First-principles data

monoclinic SrGe(BO3)2 in #14 was studied in r2SCAN, where its volume equals 11 Å³ per atom.
Within r2SCAN+U, MnSi2B2O8 in P-3 is found to have a largest atomic moment of 4.38 μB, a magnetisation of 0.00 T and a lead of parallel spins over the best other order of 0.0 meV per magnetic atom.
Within r2SCAN, La2Ni5C3 in P4/mbm is found to have a density of 7.32 g/cm³, an energy above competing phases of -45 meV/atom, a cohesive energy of 5.72 eV/atom and a states at Fermi level of 0.23 per eV per atom.
Li3Ni2RuO6 in C2 was studied in PBE0, where its largest atomic moment equals 1.70 μB, its magnetisation equals 0.00 T and its lead of parallel spins over the best other order equals -32 meV per magnetic atom.
Within HSE06+D3, IrPSe in P213 is found to have a calculated least direct gap of 2.84 eV, a density of 10.63 g/cm³ and an energy above competing phases of 14 meV/atom. In the lab, it shows a density of 10.3 g/cm³ (pyrite type, 298 K, ordered, X-ray density).
hexagonal LiCa2Si in #194 was studied in r2SCAN, where its energy of formation equals -0.3 eV per atom.
orthorhombic RbCuThTe3 in #63 was studied in r2SCAN+rVV10, where its net moment equals 0.0 μB per atom.
Within r2SCAN, rhombohedral Gd3Ir7B2 in #166 is found to have a bulk modulus of 220 GPa.
monoclinic OH2I3Cl in #4 was studied in r2SCAN+D4, where its density equals 3.73 g/cm³.
Within r2SCAN, double perovskite La2CuRuO6 is found to have a largest atomic moment of 1.27 μB, a magnetisation of 0.28 T, a size of the spin polarisation at Fermi level of 100 % and a lead of parallel spins over the best other order of 15 meV per magnetic atom.
monoclinic LiVCl3 in #12 was studied in r2SCAN+U+rVV10, where its energy of formation equals -1.8 eV per atom.
Within r2SCAN, ScW2Re2B5 in Cmcm is found to have an energy of formation of -0.4 eV per atom.
tetragonal PbThO3 in #129 was studied in HSE06, where its calculated band gap equals 3.2 eV.
tetragonal CsMo2I2Br5 in #122 was studied in r2SCAN+U+rVV10, where its density equals 4.92 g/cm³ and its energy above competing phases equals 79 meV/atom.
Within r2SCAN+U, rhombohedral CuNiMn3O8 in #160 (element: Li) is found to have a calculated band gap once filled with Li of 0.33 eV.
Within r2SCAN+U, monoclinic FeCrF6 in #14 is found to have a volume of 12 Å³ per atom.
rhombohedral ZnPtF6 in #148 was studied in HSE06, where its calculated least direct gap equals 4.32 eV, its density equals 5.96 g/cm³ and its energy above competing phases equals -96 meV/atom. Measurements on it find a density of 6.31 g/cm³ (LiSbF6 type, powder).
rhombohedral BaSrPBr in #160 was studied in DD-RSH-CAM with spin-orbit coupling, where its calculated excess of the least direct gap over the band gap by DD-RSH-CAM equals 0.05 eV.
K3Ni2O4 in Cmcm was studied in PBE, where its largest atomic moment equals 0.35 μB, its magnetisation equals 0.08 T, its size of the spin polarisation at Fermi level equals 100 % and its lead of parallel spins over the best other order equals 1 meV per magnetic atom.
monoclinic LaY2GaO6 in #9 was studied in r2SCAN, where its volume equals 14 Å³ per atom.
Within PBE, cubic Mn2RhPd in #225 is found to have an energy of formation of -0.2 eV per atom.
trigonal RbNa2I3 in #164 was studied in PBE, where its density equals 3.54 g/cm³, its energy above competing phases equals 18 meV/atom and its cohesive energy equals 2.49 eV/atom.
LaGeI in P-3m1 was studied in r2SCAN+rVV10, where its energy of formation equals -1.3 eV per atom.
Within r2SCANh, monoclinic Mg3Cd2S5 in #5 is found to have a calculated least direct gap of 3.54 eV, a density of 3.22 g/cm³ and an energy above competing phases of 20 meV/atom.